## ZrO2 [Pca21], (110) surface, ending in 2 O over O, from the bulk band edges
DFT-r2SCAN results
ionization potential: 6.2 eV

## C₁₅H₁₃ClN₂O₂S [P-1], H vacancy, site 2i at 0.37 0.48 0.38
r2SCAN+rVV10 with HSE06 band edges results
remark: further charges may be stable
no-phonon line energy for electron trapping by the defect in charge state 0: 1.96 eV
Franck–Condon relaxation energy on electron trapping by the 0 charge state: 0.54 eV
avg. phonon energy (e⁻ capture at q = 0): 97 meV
classical electron capture barrier for charge state 0: 0.94 eV
luminescence band maximum for radiative capture of an electron by the defect with charge 0: 1.42 eV
spectral width of the emission at T = 300 K (e⁻ capture, initial q = 0): 0.55 eV

## Mg₄Sb₂O₉ [P-3c1], O interstitial
r2SCAN with HSE06 band edges results
charge-state transition level (+2/+1) referenced to the VBM: 0.64 eV
charge-state transition level (+2/+1) under the CBM: 4.18 eV
charge-state transition level (+1/0) referenced to the VBM: 1.03 eV
charge-state transition level (+1/0) under the CBM: 3.79 eV
charge-state transition level (0/-2) referenced to the VBM: 3.69 eV
charge-state transition level (0/-2) under the CBM: 1.14 eV

## beta-cadmium diphosphide, Si substituting for P, site 8b at 0.19 0.71 0.43
r2SCAN with HSE06 band edges results
charge-state transition level (+1/0) referenced to the VBM: 0.27 eV
charge-state transition level (+1/0) under the CBM: 1.88 eV
charge-state transition level (0/-1) referenced to the VBM: 0.73 eV
charge-state transition level (0/-1) under the CBM: 1.41 eV

## SrRhSi₂ [P2₁/m], (100) face, top layer Sr, then Si
DFT-r2SCAN results
workfunction: 2.3 eV

## tetragonal double perovskite Sr₂CdWO₆ [I4/m], (001) face, top layer half a plane of Sr, then O, from the bulk band edges
DFT-HSE06 results
ionization potential: 5.2 eV

## BaSr₂MgSi₂O₈ [P-3m1], (0001) face, top layer half a plane of BaO₂, then Si, from the bulk band edges
DFT-HSE06 results
electron affinity (EA): 0.0 eV

## hexagonal tungsten monocarbide [P-6m2], dilute O substituting for C
DFT-r2SCAN results
ΔH_sol at saturation: 0.64 eV
volume change ΔV: -0.1 Å³ per solute atom